We ran GFN1-xTB (tight binding) on CdZnGa4O8 (space group C2/m) (-0.5% biaxial strain in the (001) plane) and found that its atomic volume is 11 Å^3/atom.